Simulation summary

| crystal | symmetry | theory | cell volume per atom [Å³/atom] |
|---|---|---|---|
| BaCu3F9 | Amm2 | r2SCAN meta-GGA | 13.7 |
| Nb2Co5GaB2 | P4/mbm | r2SCAN meta-GGA | 11.0 |
| Ca2MnPtO6 | C2/m | r2SCAN+U | 11.1 |
| Hf2N2Te | Immm | r2SCAN meta-GGA | 19.1 |
| LaGaSi | Pmma | r2SCAN meta-GGA | 22.6 |
| ZrOSCl6 | P21/c | r2SCAN+rVV10 | 27.7 |
| Hf2Ni2P3 | C2/m | r2SCAN meta-GGA | 14.7 |
| K3RuO3 | Cmcm | r2SCAN meta-GGA | 19.7 |
| Cs2RuCl2F4 | Fmmm | r2SCAN meta-GGA | 23.3 |
| CrFePt2 | I-4m2 | r2SCAN meta-GGA | 14.2 |
| Ba3In3Sn8 | Immm | r2SCAN meta-GGA | 31.8 |
| Y4CuSn8 | Pmm2 | r2SCAN meta-GGA | 25.3 |
| Au7ZnAl2 | I4/mmm | r2SCAN meta-GGA | 17.7 |
| ZnInF5 | C2/c | r2SCAN meta-GGA | 13.9 |
| CaInSb | Cmcm | r2SCAN+rVV10 | 30.7 |
| SnIr2Se5 | P2/m | r2SCAN+rVV10 | 22.3 |
| YPtZn2 | Cmcm | r2SCAN meta-GGA | 18.2 |
| AgAu2 | P-3m1 | r2SCAN meta-GGA | 17.6 |
| FeV5(PO4)6 | P1 | r2SCAN+U | 11.9 |
| V3O2(BO3) | P21212 | r2SCAN+U | 9.9 |
| Na3Sc3ZrTe8 | R-3m | r2SCAN+rVV10 | 29.9 |
| ZrFe2P2 | P-3m1 | r2SCAN meta-GGA | 14.8 |
| Mg2NiAg | P4/mmm | r2SCAN meta-GGA | 15.9 |
| Y4MgRuZn2 | R-3m | r2SCAN meta-GGA | 22.8 |